| Compound | Space group | Method | Remark | Energy of formation [eV per atom] |
|---|---|---|---|---|
| Ag3Ni3Sn2 | P4mm | revPBE | doubtful: it includes the strain energy of another functional's geometry | 0.10 |